Simulation summary

The (Ca_Hf + Ti_Hf) complex in monoclinic HfO2 (charge -1, spin 1/2, about C1 symmetry, nucleus: Hf with 7 O at 1.98 to 2.30 Å, 2.18 Å from the atom with the most spin) was studied in HSE06 (remark: this charge is never the stable one; the isotropic part lacks core polarization), where its isotropic ¹⁷⁷Hf hyperfine coupling a equals -20.7 MHz and its axial ¹⁷⁷Hf hyperfine coupling b (A∥ = a + 2b) equals 0.71 MHz.